Computed values

Fe3Rh3AsP2 (space group Pm, #6) (+1.5% uniaxial deformation along [010]) was studied in MACE-MPA-0 (machine-learned potential), where its strain-induced change in total energy equals 1.060 meV atom⁻¹ and its stress along the uniaxial loading direction (positive for tension) equals 1.785 GPa.

Within DFT-PBEsol, Y2Sc2InN5 (space group Cm, #8) is found to have a mean atomic volume of 12.8 A^3/atom.

Within DFT-PBE, Ba2TiSnO6 (space group Amm2, #38) (at the lattice parameters of Pb2TiSnO6) is found to have an avg. NN distance r_NN of 2.128 Å and an average distance from the Ba site to its 8 nearest neighbors of 2.845 Å.

CuAu-ordered In0.5Ga0.5Sb (space group P-4m2, #115) ((110)-plane biaxial strain: -4.5%) was studied in PET-MAD-S 1.6 (machine-learned potential), where its strain-induced change in total energy equals 28.97 meV atom⁻¹ and its mean in-plane stress σ_∥ (positive = tensile) equals -3.375 GPa.

Within DFT (LDA), cubic BAs (space group F-43m, #216) is found to have a Poisson's ratio (Hill) of 0.141, a hardness (Vickers, empirical estimate) of 20.45 GPa, an aggregate compressional wave velocity V_P of 7.762 km s⁻¹, a polycrystalline shear wave velocity of 5.018 km s⁻¹ and an elastic Debye temperature θ_D of 693.1 K. As measured, BAs (F-43m) has a Poisson's ratio of 0.22 (cubic), a microindentation hardness of 19 GPa (sphalerite, approximate value) and a Debye temperature of 800 K (zincblende).

InBa2NbO6 (space group P4/mmm, #123) was studied in DFT-PBE, where its theoretical band gap equals 0.18 eV.

Within DFT-PBEsol, 27R-SiC ((0001)-plane biaxial strain: +3%) is found to have a hole effective mass m_h* harmonically averaged over directions of 0.520 m_e, a strain-induced change in total energy of 32.32 meV atom⁻¹ and a mean in-plane stress σ_∥ (positive = tensile) of 15.79 GPa. When unstrained SiC (4H, P63mc) is measured, the hole mass is 1 m_e (300 K).

Cs4HgP2 (space group R-3m, #166) was studied in DFT-PBEsol, where its mean atomic volume equals 43.1 A^3/atom.

Within DFT-PBE, WGeSi (space group P4mm) (remark: doubtful: it includes the strain energy of another functional's geometry) is found to have a ΔE_f of -0.09 eV per atom.

Within PBE+D3, AuBr (space group P42/ncm) is found to have a theoretical direct gap E_g,dir of 1.334 eV.

Al4PSbAs2 (space group I-4, #82) ((001)-plane biaxial strain: +2.4%) was studied in DFT-PBEsol, where its cell parameter a equals 5.887 Å, its length of lattice vector c equals 11.18 Å, its calculated density equals 3.517 g/cm³, its avg. NN distance r_NN equals 2.466 Å, its shortest As–neighbor distance in the first coordination shell equals 2.469 Å and its longest center-to-vertex distance in the As coordination polyhedron equals 2.510 Å.

Within DFT-PBEsol, MoCo3 (space group P-6m2, #187) (at the lattice parameters of MoRu3) is found to have a net spin moment of 1.10 μB per atom.

AlInGa4As6 (space group Cm) (+2.4% biaxial strain in the (001) plane) was studied in MACE-MPA-0 (machine-learned potential), where its strain-induced change in total energy equals 10.95 meV atom⁻¹ and its mean in-plane stress σ_∥ (positive = tensile) equals 2.844 GPa.

AlGaP2 (space group P3m1) was studied in MACE-MPA-0 (machine-learned potential), where its mean atomic volume equals 20.9 A^3/atom.

CuPt-ordered GaP0.5As0.5 (+3% uniaxial deformation along [0001]) was studied in DFT-PBEsol, where its strain-induced change in total energy equals 8.363 meV atom⁻¹ and its stress along the uniaxial loading direction (positive for tension) equals 4.097 GPa.

Within LDA (VWN), AgVTe2 (space group R-3m, #166) (remark: not the ground state) is found to have a net spin moment of 0.52 μB per atom.